Computed values

Within r²SCAN+D4, S_Se (site 7 of 7) in Mg₃Zn₄Se₇ (R3m) (site fraction 1/21) is found to have a substitution energy of -0.54 eV. a HfZrCoAs(100) slab (P2₁/m) (9.9 Å thick layer) was studied in HISS, where its computed band-gap energy equals 0.00 eV. Within r2SCAN, a RuCo₂Ni₂Al₅(11-20) slab (Cm) (8.1 Å thick layer) is found to have a specific surface energy of 2.13 J/m^2. Sr_Ba in ordered LiBa₀.₅Ca₀.₅P (P-3m1) (site fraction 1/4) was studied in rSCAN (remark: doubtful: it includes the strain energy of another functional's geometry), where its substitution energy equals -0.03 eV. Fe_Sb in Sb₂Se₂Te (R-3m) (site fraction 1/14) was studied in rVV10, where its M_tot per cell equals 5 Bohr magnetons and its highest spin moment of any atom equals 3.380 Bohr magnetons. Within HSE06, fluorite-type VH₂ is found to have a mean density of states in a window of roughly ±0.4 eV centred on EF of 0.394 states/eV per atom. Within AM05, Au_Co in VIrCoGa (F-43m) (site fraction 1/8) (remark: doubtful: it includes the strain energy of another functional's geometry) is found to have a substitution energy of 1.54 eV. Within optPBE-vdW, P_O (site 1 of 3) in a sheet of AsO₂ (site fraction 1/16) (remark: doubtful) is found to have an E_vac − E_CBM of 6.51 eV. Within HSE06, a neutral Al interstitial in In5AlAs6 (P-1) (36-atom cell) is found to have a mean density of states in a window of roughly ±0.4 eV centred on EF of 0.331 states/eV per atom. Within MS-B86bl, a neutral Fe vacancy in Fe2CoAl4 (I4/mmm) (28-atom cell, from the pure elements) (remark: doubtful: it includes the strain energy of another functional's geometry) is found to have a formation enthalpy of 0.74 eV. Within MACE-MPA-0 (machine-learned potential), neutral In_Al (site 1 of 2) in ordered Sc₀.₄In₀.₂Al₀.₄N (Imm2) (50-atom supercell, referenced to the pure elements) is found to have a formation enthalpy of 3.10 eV. Within r2SCAN, Fe6GaGe (Fm-3m) is found to have a VRH Poisson's ratio of 0.310, a vL (polycrystal) of 5.545 km/s, a transverse elastic wave velocity in the polycrystal of 2.912 km/s and a Debye characteristic temperature from elastic data of 421.9 K. Within vdW-DF-C09, NiSbO₄ (I4₁md) is found to have a mean density of states in a window of roughly ±0.4 eV centred on EF of 0.307 states/eV per atom, a spin polarization near the Fermi level of -12.18 % and a highest spin moment of any atom of 0.787 Bohr magnetons. Sn_Al in Ti₂AlC MAX phase (P6₃/mmc) (x_Sn = 5.56%) was studied in PBEsol, where its mean density of states in a window of roughly ±0.4 eV centred on EF equals 0.399 states/eV per atom. Rh3Co5 (I-4m2) was studied in PBEsol, where its net magnetization equals 1.14 μ_B/atom. Within HSE06, Ge_Al (next to 3 N) in ordered Ga₁.₅Al₁.₅N₂As (P3m1) (site fraction 1/9) is found to have a mean density of states in a window of roughly ±0.4 eV centred on EF of 0.065 states/eV per atom. S_O in SrBi₂O₆ (P-31m) (site fraction 1/18) was studied in r²SCAN+D3(BJ), where its computed largest spacing between adjacent energy levels near the Fermi level equals 1.112 eV and its computed HOMO-LUMO energy gap ΔEHL equals 1.112 eV. In the lab, undoped SrBi2O6 (P-31m) shows an optical gap of 1.93 eV (diffuse reflectance). In_Al (next to 2 Ni and 6 Ru) in Ru₆NiAl₇ (R-3) (site fraction 1/14) was studied in TM, where its mean density of states in a window of roughly ±0.4 eV centred on EF equals 0.703 states/eV per atom. The (11-20) surface of Hf2ZrVN4 (R3m) (7.9 Å film) was studied in PBEsol, where its workfunction equals 3.47 eV. Neutral v_Sb in ordered In₀.₇₅Al₀.₂₅As₀.₅Sb₀.₅ (Amm2) (periodic cell with 32 atoms) was studied in PBEsol+D3(BJ), where its computed HOMO-LUMO energy gap ΔEHL equals 0.000 eV. an ordered Mg₀.₂Zn₀.₈Se(100) slab (I-4) (18.0 Å thick layer) was studied in HSE06, where its ⟨dNN⟩ equals 2.417 Å, its film thickness measured between the outermost atomic centers equals 17.92 Å and its minimum interatomic distance equals 2.257 Å. Sc_Sn (site 2 of 2) in SnS₂ (R-3m) (site fraction 1/12) was studied in HSE06+D3(BJ) (remark: doubtful: it includes the strain energy of another functional's geometry), where its substitution energy equals -2.21 eV. SrCoAsO₆ (P312) was studied in r2SCAN, where its cell volume per atom equals 12.3 Å³ per atom. Within SCAN, ordered Sn₀.₄Ge₀.₂Si₀.₄ (Imm2) is found to have a mean density of states in a window of roughly ±0.4 eV centred on EF of 0.069 states/eV per atom.